Relaxed structures from a DFT study of a Ga vacancy near the interface of SiO2 on the polar faces of Al0.25Ga0.75N

They can include metastable forms and reference structures, such as a clean host or a free molecule. Learned potentials proposed many of the starting structures, and made any amorphous part.

A periodic cell (Al40Ga117H12N150O146Si66, net moment 1 μB), relaxed in HSE06:
531
Lattice="11.0371 11.4701 0 -11.9201 11.4701 0 0.8757 -0.6175 24.9292" pbc="T T T"
N -9.148 8.854 0.447
N -3.008 7.176 0.465
N 5.635 7.797 0.485
N -3.265 18.632 0.504
N -6.846 11.119 0.603
N -2.074 4.155 0.67
N 0.159 6.464 0.666
N -6.057 7.941 0.681
N -2.477 15.582 0.67
N 5.791 16.316 0.724
N -5.653 16.405 0.747
N 2.878 17.165 0.7
N -0.216 17.886 0.719
N 7.814 10.319 0.823
N 4.635 11.106 0.788
N 0.632 14.777 0.835
N -1.088 1.132 0.936
N 1.057 3.424 0.87
N 3.255 5.883 0.859
N -0.713 9.544 0.896
N -3.685 10.316 0.862
N 1.483 11.697 0.909
N -10.023 11.912 0.882
N -1.505 12.549 0.932
N 6.787 13.339 0.854
N -4.672 13.388 0.863
N -1.122 21.035 0.851
N 3.686 14.084 0.954
N -7.785 14.24 0.972
Ga -3.456 5.4 1.232
Ga -1.187 7.694 1.237
Ga -7.361 9.334 1.213
Ga -0.308 4.738 1.336
Ga -4.258 8.507 1.31
Ga 7.203 8.476 1.283
Al -10.389 10.084 1.292
Ga -8.163 12.383 1.33
Ga -0.722 16.126 1.326
Ga -3.831 16.869 1.254
Ga 1.527 18.501 1.266
Ga -1.538 19.17 1.278
Ga -2.447 2.406 1.405
Al 5.042 6.28 1.392
Al 9.528 10.846 1.443
Ga -5.106 11.569 1.365
Ga -2.861 13.83 1.406
Ga 2.367 15.429 1.416
Al 4.597 17.634 1.356
Al 0.611 1.685 1.475
Ga 2.791 4.083 1.458
Ga 1.864 7.367 1.454
Al 1.108 9.831 1.457
Al -1.973 10.818 1.471
Ga 6.518 11.558 1.468
Ga 3.156 12.349 1.542
Al 0.194 13.024 1.463
Ga 5.461 14.612 1.507
Ga -5.986 14.678 1.486
N -3.442 5.446 3.226
N -1.204 7.71 3.229
N 7.184 8.482 3.241
N -7.355 9.243 3.214
N -10.353 9.997 3.205
N -3.85 16.918 3.232
N -1.603 19.192 3.235
N 0.635 1.658 3.332
N -0.309 4.697 3.285
N 5.036 6.239 3.297
N -4.313 8.484 3.257
N -2.033 10.787 3.337
N 9.458 10.792 3.31
N -5.132 11.57 3.307
N -8.178 12.349 3.293
N 0.214 13.095 3.325
N -2.917 13.866 3.345
N 8.535 13.875 3.343
N -0.719 16.15 3.273
N 4.58 17.688 3.261
N 1.56 18.489 3.252
N 2.824 4.019 3.388
N 1.954 6.994 3.438
N 1.083 9.993 3.361
N 6.353 11.561 3.351
N 3.28 12.335 3.418
N -5.984 14.693 3.4
N 5.473 14.668 3.413
N 2.387 15.466 3.35
N 4.12 9.23 3.523
Ga -2.078 4.215 3.921
Ga 0.165 6.477 3.932
Ga -2.961 7.218 3.896
Al -6.046 7.992 3.858
Al 5.423 8.017 3.91
Al -9.073 8.768 3.881
Ga -0.706 9.485 3.918
Ga 7.681 10.249 3.945
Ga -3.816 10.275 3.925
Ga -6.893 11.037 3.917
Ga -9.953 11.817 3.881
Ga -1.577 12.582 3.941
Ga 9.893 12.598 3.932
Ga -7.777 14.154 3.946
Ga 0.608 14.892 3.945
Ga -2.501 15.674 3.919
Al 5.889 16.447 3.916
Al -5.58 16.467 3.92
Al 2.839 17.221 3.904
Ga -0.244 17.941 3.877
Ga -3.386 18.697 3.888
Ga -1.111 20.977 3.872
Ga 1.044 3.46 3.953
Al 3.282 5.773 3.95
Al 2.416 8.759 3.979
Ga 4.579 10.973 3.991
Ga 1.491 11.777 3.983
Ga -4.691 13.357 3.966
Ga 6.781 13.353 4
Ga 3.694 14.145 4.003
N -6.058 8.026 5.771
N 5.47 8.002 5.838
N -9.969 11.818 5.824
N -5.567 16.439 5.817
N 5.892 16.443 5.812
N 2.804 17.228 5.807
N -0.233 17.918 5.849
N -3.369 18.716 5.843
N 1.976 20.213 5.807
N -1.128 20.988 5.816
N 1.004 3.451 5.885
N -2.033 4.213 5.87
N 3.264 5.752 5.858
N 0.17 6.443 5.903
N -2.958 7.243 5.851
N 2.386 8.737 5.923
N -0.719 9.507 5.858
N -3.854 10.309 5.88
N 7.641 10.308 5.892
N -6.871 11.013 5.881
N 1.501 11.819 5.903
N -1.588 12.583 5.874
N 9.887 12.586 5.865
N -4.713 13.313 5.901
N 6.764 13.318 5.924
N -7.787 14.125 5.887
N 3.684 14.136 5.925
N 0.568 14.913 5.877
N -2.457 15.684 5.866
N 4.623 11.045 5.959
Al 1.932 6.972 6.444
Al -7.323 9.258 6.444
Al 4.163 9.251 6.423
Al 1.503 18.456 6.419
Ga 0.628 1.631 6.469
Ga 2.796 3.962 6.463
Al -0.294 4.692 6.471
Ga -3.392 5.463 6.519
Ga 5.041 6.243 6.524
Ga -1.182 7.737 6.487
Ga -4.299 8.507 6.497
Ga 7.202 8.497 6.522
Ga 1.048 10.025 6.495
Ga -2.048 10.783 6.466
Ga 9.447 10.784 6.454
Al -5.145 11.562 6.481
Al 6.342 11.563 6.513
Ga -8.207 12.321 6.473
Ga 3.272 12.318 6.52
Ga 0.178 13.102 6.503
Ga -2.924 13.87 6.457
Ga 8.555 13.873 6.466
Ga -6.005 14.663 6.488
Ga 5.469 14.666 6.51
Ga 2.344 15.44 6.47
Al -0.72 16.166 6.454
Ga -3.82 16.935 6.513
Ga 4.581 17.72 6.498
Ga -1.596 19.212 6.453
Ga 0.631 21.509 6.451
N -0.725 16.139 8.339
N 1.501 18.435 8.323
N 0.657 1.579 8.413
N 2.818 3.911 8.399
N -0.294 4.657 8.352
N 1.934 6.942 8.356
N -1.205 7.769 8.429
N -7.289 9.232 8.358
N 4.201 9.231 8.365
N -10.4 10.096 8.417
N -2.038 10.772 8.4
N 9.453 10.771 8.388
N -5.151 11.581 8.376
N 6.341 11.583 8.405
N -8.238 12.357 8.43
N 0.209 13.058 8.44
N -2.933 13.858 8.376
N 8.546 13.857 8.383
N -6.042 14.7 8.445
N 2.373 15.397 8.401
N -1.627 19.24 8.402
N -3.438 5.443 8.472
N -6.409 6.248 8.492
N 5.08 6.239 8.516
N -4.34 8.482 8.462
N 7.161 8.482 8.483
N 1.06 10.098 8.453
N 3.236 12.362 8.47
N 5.433 14.703 8.458
N -3.87 16.914 8.47
Ga 0.116 6.456 8.942
Ga 2.398 8.761 8.881
Al -7.792 14.148 8.937
Al 3.68 14.154 8.948
Ga -0.311 17.933 8.936
Ga 1.953 20.234 8.906
Ga 1.041 3.39 9.041
Ga -2.058 4.165 9.029
Ga 3.295 5.675 9.031
Ga -3.816 10.283 9.002
Ga 7.674 10.283 9.009
Ga -6.907 11.042 9.012
Ga 4.573 11.033 9.018
Al -9.956 11.844 9.032
Ga -1.608 12.574 8.984
Ga 9.879 12.575 8.973
Ga -4.702 13.382 9.017
Ga 6.779 13.383 9.033
Ga -2.493 15.637 9.02
Ga 2.846 17.159 9.033
Ga -2.964 7.239 9.112
Al -6.048 8.008 9.148
Al 5.437 8.007 9.145
Ga -0.701 9.536 9.09
Al 1.513 11.839 9.059
Ga 0.598 14.866 9.051
Al -5.585 16.422 9.144
Al 5.886 16.427 9.142
Ga -3.388 18.706 9.109
Ga -1.133 21.005 9.064
N 2.37 8.685 10.812
N -7.825 14.194 10.775
N 3.645 14.204 10.782
N 1.925 20.163 10.844
N -2.042 4.107 10.939
N 0.157 6.485 10.867
N -3.781 10.291 10.919
N 7.704 10.294 10.925
N -1.617 12.587 10.886
N 9.865 12.59 10.876
N -2.478 15.576 10.931
N -0.276 17.958 10.862
N 0.997 3.309 10.988
N 3.216 5.72 11.017
N -2.944 7.241 11.05
N -6.94 11.022 10.998
N 4.534 11.021 11.018
N -9.927 11.859 10.986
N 1.545 11.852 11.007
N -4.656 13.384 10.965
N 6.819 13.388 10.978
N 0.557 14.782 10.994
N 2.769 17.199 11.014
N -3.371 18.707 11.049
Al 1.886 6.954 11.118
N -6.13 8.077 11.141
N 5.355 8.078 11.14
N -0.651 9.575 11.086
N -5.598 16.403 11.11
N 5.875 16.408 11.102
N -1.09 21.047 11.064
Al 1.442 18.428 11.167
Ga -0.275 4.676 11.529
Ga -10.304 10.052 11.523
Ga -2.042 10.829 11.542
Ga 9.442 10.834 11.527
Ga -5.122 11.585 11.508
Ga 6.354 11.584 11.513
Ga -8.115 12.463 11.463
Ga 3.352 12.465 11.458
Ga -0.716 16.144 11.526
Al 0.553 1.541 11.554
Ga 2.756 3.895 11.645
Al 3.942 9.321 11.623
Ga 1.184 10.03 11.557
Al 0.11 13.009 11.562
Al -2.893 13.84 11.552
Al 8.585 13.841 11.554
Ga -6.089 14.551 11.57
Ga 5.383 14.558 11.573
Ga -3.316 5.409 11.667
Ga -1.142 7.734 11.74
Ga -4.256 8.542 11.681
Ga 7.228 8.539 11.674
Al -7.524 9.336 11.65
Ga 2.312 15.368 11.657
Ga -3.751 16.875 11.669
Ga -1.579 19.206 11.738
Ga 4.976 6.223 11.804
Ga 4.533 17.69 11.806
O -6.808 13.473 13.025
O 4.644 13.497 13.026
O -8.721 9.715 13.105
O 2.626 9.659 13.066
O 0.239 0.939 13.166
H 2.81 3.788 13.168
O -0.21 12.435 13.181
O -2.615 13.611 13.247
O 8.883 13.603 13.243
H 2.367 15.283 13.182
O -0.104 5.156 13.265
H -0.95 7.845 13.26
O -5.002 11.388 13.278
O 6.508 11.397 13.281
O -0.545 16.618 13.263
H -1.361 19.325 13.256
O -2.792 5.261 13.385
O -3.952 8.919 13.449
O 7.55 8.913 13.438
O -3.232 16.715 13.389
O 4.965 6.123 13.642
O 4.506 17.517 13.637
O 9.088 11.042 13.744
O -2.405 11.05 13.713
Si -1.629 12.558 13.95
Si 9.864 12.551 13.949
Si -3.985 10.414 14.022
Si 7.508 10.402 14.022
Si -1.405 5.257 14.193
Si -1.843 16.696 14.196
Si -6.715 13.74 14.634
Si 4.775 13.793 14.623
Si -8.451 9.259 14.682
Si 2.953 9.307 14.659
O 2.804 19.143 14.681
O 3.298 7.75 14.786
O 4.302 10.17 14.799
O -5.553 14.88 14.83
O 5.933 14.945 14.757
Si 4.151 6.384 15.005
O -7.067 9.997 14.986
Si 3.681 17.81 14.987
O -8.203 14.176 15.093
O -1.316 4.024 15.23
O 3.012 5.24 15.239
O -1.411 6.571 15.179
O 3.301 14.181 15.166
O -1.749 15.462 15.23
O -1.842 18 15.192
O 2.553 16.675 15.294
O -0.831 1.473 15.477
O 6.877 10.442 15.526
O -4.545 10.494 15.548
O -6.333 12.475 15.548
O 5.247 12.547 15.513
O -1.301 12.921 15.489
O 1.16 3.259 15.682
O 1.763 9.611 15.716
Si 5.346 10.964 15.74
O 0.722 14.677 15.708
Si 2.702 3.748 15.786
O -9.613 9.566 15.767
O -3.747 5.599 15.899
Si -6.088 10.92 15.871
Si 2.251 15.191 15.861
O -4.177 17.02 15.932
Si -0.403 2.967 15.999
Si -0.847 14.406 16.015
Si -4.802 15.51 16.125
Si 6.678 15.554 16.063
Si -2.561 6.678 16.289
Si -2.994 18.107 16.299
O 5.068 6.534 16.378
O -6.448 6.557 16.355
O 8.591 8.232 16.503
O -2.919 8.26 16.53
O -0.718 9.752 16.552
O -1.02 21.044 16.592
O 7.7 14.488 16.719
O -3.774 14.447 16.777
Si 0.807 9.427 17.027
Si 0.513 20.826 17.099
O 4.784 10.638 17.207
O -5.97 15.705 17.233
O 5.489 15.718 17.156
O 3.045 3.744 17.345
Si -2.117 9.428 17.328
Si 9.454 9.354 17.299
O -6.531 10.618 17.39
O 2.525 15.204 17.438
O -0.85 3.056 17.566
O 8.639 10.737 17.558
O -1.281 14.515 17.583
Si 5.585 5.731 17.723
O -2.035 6.181 17.74
O 0.835 7.92 17.681
O -3.013 10.74 17.666
Si 5.137 17.208 17.674
O -2.475 17.653 17.766
O 0.677 19.37 17.838
Si -2.407 2.965 18.053
O 1.291 10.526 18.142
Si -2.826 14.417 18.102
O -10.11 10.501 18.186
O -4.578 6.263 18.497
O 6.909 6.245 18.575
Si 3.059 4.617 18.678
O 1.726 5.538 18.729
Si 4.889 11.069 18.744
O 4.345 5.61 18.752
O -1.633 8.952 18.804
O 8.439 13.042 18.835
Si 2.695 16.036 18.789
O 3.953 17.055 18.752
O -2.089 20.351 18.806
Si -3.068 5.766 18.915
Si -6.579 11.134 18.917
Si 8.008 11.5 18.86
O -2.983 13.048 18.92
Si 1.218 7.046 19.017
O 6.429 11.403 18.993
Si -3.505 11.534 19.01
O -7.514 12.46 19.043
O 1.408 17 19
Si -3.479 17.229 18.962
O -2.898 4.154 19.054
O 4.038 12.408 19.058
O -3.316 15.619 19.087
Si 1 18.548 19.221
O -5.079 11.57 19.252
O 2.498 7.843 19.586
O 4.401 9.741 19.551
Si -10.331 11.073 19.693
Si 1.148 11.106 19.661
O 3.199 3.466 19.795
O 1.983 1.157 19.855
O -7.066 9.893 19.86
O 1.633 12.627 19.891
O 2.953 14.875 19.88
O 2.238 19.315 19.923
Si -8.489 13.352 20
O 0.029 6.868 20.123
Si 9.879 9.828 20.123
O -0.368 10.917 20.146
O 11.085 10.884 20.101
Si 3.12 13.281 20.086
Si -1.571 9.845 20.16
O 8.546 10.728 20.193
O -0.284 18.461 20.22
O -2.61 6.493 20.275
Si 3.172 9.076 20.342
O -2.897 10.741 20.288
O -2.938 17.914 20.325
O 2.07 10.211 20.642
Si -8.251 9.155 20.689
O -9.457 10.233 20.76
Si -1.306 7.113 21.011
Si -1.661 18.623 21.028
O -1.419 8.707 21.276
O -1.934 20.203 21.285
O 3.837 13.166 21.531
O -7.821 13.324 21.457
O 3.607 8.502 21.783
O 5.39 11.086 21.809
O -7.862 8.712 22.206
O -5.917 11.613 22.233
O -1.415 6.464 22.529
Si 4.852 12.427 22.543
O 6.174 8.013 22.645
Ga 6.219 9.779 22.641
Si -6.81 12.877 22.601
O -1.571 18.022 22.564
O 1.392 7.196 22.844
Si 2.717 8.061 23.055
O -0.007 4.228 23.248
O -5.422 8.727 23.226
O 4.918 15.617 23.218
O -1.371 13.321 23.332
O 6.002 13.294 23.281
O -6.005 14.124 23.263
O -3.113 15.175 23.308
O -0.453 15.802 23.307
O 2.338 16.173 23.327
O -4.099 17.489 23.305
O 1.161 18.796 23.268
O -1.312 1.882 23.403
O -2.724 4.055 23.362
O 2.837 4.726 23.403
O -4.103 6.294 23.368
O 7.614 10.602 23.42
O 1.544 0.879 23.508
O 5.526 5.49 23.455
O -2.804 8.348 23.548
O 1.282 11.922 23.455
O 4.256 18.077 23.517
Ga 1.165 5.543 23.647
O 8.74 8.263 23.584
O -1.103 10.254 23.638
O 10.282 10.372 23.599
Ga -5.434 10.491 23.552
O -3.662 10.941 23.609
Si 2.291 19.875 23.556
Si -2.546 6.767 23.653
Si 6.461 6.89 23.739
O -9.435 9.892 23.693
O 3.861 11.8 23.726
O -7.804 12.189 23.748
Ga 6.564 15.091 23.69
Ga -4.836 15.487 23.744
Ga 0.786 17.051 23.687
Si -2.686 18.213 23.714
Si -1.285 3.439 23.786
Si -5.334 7.286 23.832
O 2.392 9.459 23.84
Si -1.625 14.826 23.779
Si 3.793 16.538 23.826
Ga -0.19 0.592 23.895
Ga -0.47 11.918 23.892
O 3.73 7.172 23.978
Si 8.858 9.801 23.996
Si -2.593 9.851 24.028
Si 3.991 5.557 24.088
Si 2.462 11.073 24.078
Si -9.195 11.445 24.061
H 1.545 14.165 24.741
H 1.975 2.792 24.777
H 0.161 9.03 24.807
N 5.269 9.836 24.787
H -3.779 12.736 24.77
H 7.598 12.683 24.761
H -0.287 20.489 24.76
H 4.627 13.417 24.868
H -6.836 13.711 24.889
